Within r²SCAN, an O atom (bonded to 2 In and 3 Zn; 3.58 Å from the defect) at interstitial H (charge +1; as a hydroxyl; nearest metals Zn at 2.5 Å, Zn at 2.5 Å, Zn at 2.7 Å, Zn at 2.7 Å and In at 2.8 Å) in amorphous indium zinc oxide with an atomic In:Zn ratio of 1:2 (remark: such values missed their lab check; a learned potential made the glass) is found to have a ¹⁷O quadrupole coupling C_Q (eQV_zz/h) of 3.07 MHz and an electric-field-gradient (EFG) asymmetry η of 0.33. Within HSE06 on r²SCAN geometries, an O atom (bonded to 3 Ga; 3.09 Å from the defect) at an O vacancy holding one H (charge +1; as H on metal; the missing O was bonded to 3 Ga; nearest metals Ga at 1.8 Å, Ga at 1.9 Å, Ga at 2.9 Å, Ga at 3.5 Å and Zn at 3.5 Å) in amorphous gallium zinc oxide with an atomic Ga:Zn ratio of 2:1 (remark: such values missed their lab check; a learned potential made the glass) is found to have a ¹⁷O quadrupole coupling C_Q (eQV_zz/h) of 5.69 MHz.